Simulation summary

We ran r2SCAN on Ba$_3$Ta$_2$O$_7$ [I4/mmm, #139] and found that its a is 4.082 Å and its c lattice constant is 21.66 Å.
When ordered Ta$_{0.5}$Nb$_{0.5}$P [Pc, #7] is calculated with r2SCAN, the a is 4.712 Å, the length of lattice vector b is 4.712 Å and the c lattice constant is 6.173 Å.
We ran PBEsol on Mn substituting for Ni in NiAu3 [C2/m] (1 in 8) and found that its a is 5.607 Å, its length of lattice vector b is 5.604 Å, its c lattice constant is 8.380 Å, its average nearest-neighbor distance at the 12-coordinate dopant site is 2.817 Å and its relative change in volume per atom is 0.733 %.
When phosphorus at the oxygen position in CoB$_2$SnO$_6$ [R$\bar{3}$, #148] (1/18 substitution) is calculated with r2SCAN, the a is 4.782 Å, the c lattice constant is 15.14 Å, the ⟨d$_{NN}$⟩ at the dopant site is 1.856 Å and the relative change in volume per atom is 4.406 %.
We ran r2SCAN on Ag$_4$Al$_3$ [R3, #146] and found that its a is 7.595 Å and its c lattice constant is 6.894 Å.
We ran r2SCAN on Ca$_3$Au$_2$Zn$_9$ [C2/m, #12] and found that its a is 13.90 Å, its length of lattice vector b is 8.939 Å and its c lattice constant is 4.356 Å.
When ordered Mg$_{1.5}$Zn$_{0.5}$IrSi [P3m1, #156] is calculated with r2SCAN, the a is 4.132 Å and the c lattice constant is 8.671 Å.
When selenium at the germanium position in orthorhombic copper germanate (with 12.5% selenium) is calculated with r2SCAN+rVV10 (remark: not the ground state), the a is 8.221 Å, the length of lattice vector b is 3.000 Å, the c lattice constant is 4.768 Å, the average nearest-neighbor distance at the 4-coordinate dopant site is 1.887 Å and the relative change in volume per atom is 0.960 %.
When Au$_7$Zn [Fm$\bar{3}$m, #225] is calculated with r2SCAN, the a is 8.187 Å.
When Sr$_2$CaNi$_7$B$_2$ [C2/m, #12] is calculated with r2SCAN, the a is 8.976 Å, the length of lattice vector b is 5.180 Å and the c lattice constant is 7.817 Å.
When silver at the zinc position (site 3 of 3) in Zn$_3$PBrI$_2$ [Pm, #6] (1/12 substitution) is calculated with r2SCAN, the a is 6.937 Å, the length of lattice vector b is 4.028 Å, the c lattice constant is 7.221 Å, the average nearest-neighbor distance at the 2-coordinate dopant site is 2.433 Å and the relative change in volume per atom is 0.930 %.
When NaRhSe2 [R-3m] is calculated with r2SCAN, the a is 3.778 Å and the c lattice constant is 19.70 Å.
When Ba$_4$Ni [Fdd2, #43] is calculated with r2SCAN, the a is 14.90 Å, the length of lattice vector b is 15.26 Å and the c lattice constant is 9.139 Å.
Measurements on TaN (P-62m) find a = 5.191, c = 2.906 Å (ε, hexagonal) and a density of 13800 kg/m³ (ε, hexagonal). We ran r2SCAN on tantalum nitride [P$\bar{6}$2m, #189] and found that its a is 5.210 Å, its c lattice constant is 2.913 Å, its D$_{calc}$ is 14.18 g/cm^3, its average nearest-neighbor distance is 2.085 Å and its average distance from N to its 5 nearest neighbors is 2.143 Å.
When lithium at the silver position in Ca$_4$MgAg [P4/mmm, #123] (1/4 substitution) is calculated with r2SCAN, the a is 3.827 Å, the c lattice constant is 13.71 Å, the average nearest-neighbor distance at the 8-coordinate dopant site is 3.315 Å and the relative change in volume per atom is 1.519 %.
We ran PBEsol on MnCo2PdNi4 [Pmmm] and found that its a is 3.515 Å, its length of lattice vector b is 3.583 Å, its c lattice constant is 7.084 Å, its D$_{calc}$ is 9.567 g/cm^3, its average nearest-neighbor distance is 2.474 Å and its average distance from Mn to its 12 nearest neighbors is 2.486 Å.
When zinc at the indium position (site 1 of 2) in HgIn$_2$Se$_2$Te$_2$ [C2, #5] (1/10 substitution) is calculated with r2SCAN, the a is 8.568 Å, the length of lattice vector b is 11.97 Å, the c lattice constant is 6.130 Å, the average nearest-neighbor distance at the 4-coordinate dopant site is 2.563 Å and the relative change in volume per atom is -1.794 %.
When Mo substituting for Ge (site 2 of 2) in 4H-Ge [P63/mmc] (1 in 32) is calculated with r2SCAN, the a is 4.013 Å, the c lattice constant is 13.18 Å, the average nearest-neighbor distance at the 4-coordinate dopant site is 2.493 Å and the relative change in volume per atom is 0.786 %.
When TiFe$_4$Zn [F$\bar{4}$3m, #216] is calculated with r2SCAN (remark: doubtful), the a is 6.761 Å.
We ran r2SCAN on Hf$_4$GeC$_2$Bi [P$\bar{6}$m2, #187] and found that its a is 3.364 Å, its c lattice constant is 13.86 Å, its D$_{calc}$ is 12.46 g/cm^3, its average nearest-neighbor distance is 2.459 Å and its minimum nearest-neighbour distance is 2.279 Å.
We ran r2SCAN on phosphorus at the carbon position in ζ-Fe2N-type ditungsten carbide (with 25% phosphorus) and found that its a is 4.759 Å, its length of lattice vector b is 6.231 Å, its c lattice constant is 5.438 Å, its average nearest-neighbor distance at the 6-coordinate dopant site is 2.337 Å and its relative change in volume per atom is 7.995 %.
Experiment gives MoCo3 (P63/mmc) a = 5.12, c = 4.11 Å (D0_19). We ran PBEsol on D019 MoCo$_3$ [P6$_3$/mmc, #194] and found that its a is 5.039 Å, its c lattice constant is 4.030 Å, its D$_{calc}$ is 10.22 g/cm^3, its average nearest-neighbor distance is 2.462 Å and its average distance from Co to its 12 nearest neighbors is 2.498 Å.
When TiAuZnGa [Pmmm, #47] is calculated with r2SCAN, the a is 3.888 Å, the length of lattice vector b is 3.918 Å and the c lattice constant is 4.104 Å.
We ran r2SCAN on Zn substituting for Al (site 2 of 3) in Ba7Al10 [R-3m] (1 in 20) and found that its a is 6.052 Å, its c lattice constant is 49.35 Å, its average nearest-neighbor distance at the 3-coordinate dopant site is 2.663 Å and its relative change in volume per atom is -0.276 %.
We ran r2SCAN on zirconium at the niobium position in L21 NbRu$_2$Al (1/8 substitution) and found that its a is 6.168 Å, its average nearest-neighbor distance at the 8-coordinate dopant site is 2.710 Å and its relative change in volume per atom is 0.652 %.
We ran r2SCAN on YZnSn [P6$_3$/mmc, #194] and found that its a is 4.453 Å and its c lattice constant is 16.18 Å.
When MgZrN2 [Pnma] is calculated with HSE06, the a is 6.415 Å, the length of lattice vector b is 4.448 Å, the c lattice constant is 7.391 Å, the D$_{calc}$ is 4.521 g/cm^3, the average nearest-neighbor distance is 2.097 Å and the minimum nearest-neighbour distance is 2.078 Å.
When zinc at the silicon position in NpPd$_2$Si$_2$ [I4/mmm, #139] (1/10 substitution) is calculated with PBEsol (remark: not the ground state), the a is 4.001 Å, the c lattice constant is 10.35 Å, the average nearest-neighbor distance at the 5-coordinate dopant site is 2.489 Å and the relative change in volume per atom is 0.281 %.
When Si8Ge3Sn5 [P1] is calculated with r2SCAN, the a is 4.126 Å, the length of lattice vector b is 9.223 Å and the c lattice constant is 10.88 Å.
In experiments on VS2 (P-3m1), a = 3.29, c = 5.66 Å (octahedral, metal-rich sample). When 1T-vanadium disulfide is calculated with rVV10, the a is 3.245 Å and the c lattice constant is 5.818 Å.
We ran HSE06 on Sb substituting for Nb in Li2NbO3 [C2/m] (1 in 6) and found that its a is 5.304 Å, its length of lattice vector b is 9.090 Å, its c lattice constant is 5.306 Å, its average nearest-neighbor distance at the 6-coordinate dopant site is 2.245 Å and its relative change in volume per atom is 5.434 %.
When phosphorus at the arsenic position in AsOF [P2$_1$/c, #14] (1/8 substitution) is calculated with HSE06+D3, the a is 5.134 Å, the length of lattice vector b is 4.575 Å, the c lattice constant is 9.342 Å, the average nearest-neighbor distance at the 3-coordinate dopant site is 1.614 Å and the relative change in volume per atom is -0.398 %.